Computed values

trigonal Al2InP3 (11-20) surface (P3m1), 8.0 Å film
functional: LDA
ionization potential: 5.77 eV

triclinic BeLiBO3 (010) surface (P-1), 11.9 Å film
functional: PBEsol
surface energy: 1.34 J/m²

trigonal MoTaN2 (P-3m1), W incorporated on the Mo sublattice, 1 in 9
functional: WC
density of states within about 0.4 eV of the Fermi level: 0.357 states/eV per atom

orthorhombic FeCo (010) surface (Cmmm), 10.0 Å film
functional: PBEsol
mean distance to the nearest neighbour: 2.387 Å
distance between the film's outermost nuclei: 8.050 Å
shortest distance between two atoms: 2.347 Å

W2MoS4Se2 (Cm)
functional: HSE06@PBE
calculated band gap: 1.44 eV

orthorhombic Mo3NbS8 (Pmm2), P incorporated on the S sublattice (site 3 of 4), 3.12% P
functional: optB88-vdW
remark: doubtful
density of states within about 0.4 eV of the Fermi level: 0.290 states/eV per atom

NiAs-type NiTe (P63/mmc), (10-10) surface, 13.8 Å film
functional: revPBE
remark: doubtful: it includes the strain energy of another functional's geometry
surface energy: 0.26 J/m²

orthorhombic PbF2
functional: r2SCAN
calculated smallest direct gap: 5.019 eV
observed: PbF2 (CaF2 type, Fm-3m): band gap = 5.0 eV (approximate)

wurtzite CdTe (P63mc), (10-10) surface, 11.9 Å film
functional: PBEsol
surface energy: 0.24 J/m²

triclinic ordered Si0.5Ge0.5 (P1), neutral Ge vacancy defect (site 2 of 4), 32-atom cell
functional: r2SCAN
calculated gap between filled and empty levels: 0.124 eV

monoclinic MoSTe (Pm), Bi incorporated on the Te sublattice (site 2 of 4), 25% Bi
functional: r2SCAN+D3(BJ)
lattice constant a: 6.093 Å
lattice constant b: 3.294 Å
lattice constant c: 13.12 Å
mean distance from the doped site to its 3 nearest neighbours: 2.854 Å
change in volume per atom: -0.314 %

orthorhombic InAl2YN4 (Pmmm)
functional: PET-OMAD-S (machine-learned potential)
volume: 11.3 Å³ per atom

I-Cu2WS4 (I-42m), sheet, 1 layer
functional: rev-vdW-DF2
calculated smallest direct gap: 1.930 eV

3R-MoTe2, two-dimensional structure, 2 layers
functional: r2SCAN+rVV10
remark: doubtful
ionization potential: 5.09 eV
observed: MoTe2 (P63/mmc): ionisation energy = 4.9 eV ((0001) face, photoemission)

LaZnSbO, (100) film, about 8 Å thick (on the ordered crystal's own axes), with P for the outermost Sb
functional: PBEsol
mean distance to the nearest neighbour: 2.360 Å
height between the outermost atoms: 5.903 Å
distance from a replaced site to the nearest atom of the rest of the film: 2.371 Å

rhombohedral ordered Si0.5Sn0.5 (0001) surface (R-3m), 13.7 Å film, hydrogen-capped
functional: HSE06@PBE
calculated smallest direct gap: 1.191 eV